Simulation summary

When Al2SnO4 [Cm] is calculated with r²SCAN, the mean atomic volume is 13.6 Å³ per atom.
When the gold titanium nitride AuTi4N3 [P63/mmc, hexagonal] is calculated with r²SCAN, the mean atomic volume is 11.4 Å³ per atom.